DFT results

amorphous InGaZnO_x (In/Ga/Zn molar ratio 1/3/2), O atom (bonded to 2 In, 1 Ga and 1 Zn at 1.87 to 2.36 Å), pristine structure from quench run 5 by HSE06 on r2SCAN geometries (remark: such values missed their lab check; a learned potential made the glass) → nuclear quadrupole coupling constant C_Q of ¹⁷O -2.98 MHz
Cl-passivated Si(001)-2×1, band of the symmetric Si-Cl stretch of Cl bonded to Si (mixed with the Ge-Si stretch of Si bonded to three Cl and Ge; skeletal bend at Si bonded to three Cl and Ge; one mode per cell) at the reacting site after the step SiCl2(g) + Cl* → SiCl3* (at a surface Ge atom next to Ge), simulation cell of 2.4 nm² by r2SCAN+rVV10 (remark: the product may have lower forms) → mean internuclear distance r of the bonds taking part in the stretch 2.035 angstrom, longitudinal Cartesian force constant between the bonded atoms 15.3 eV/Å², contrib. of named motion to band 62 %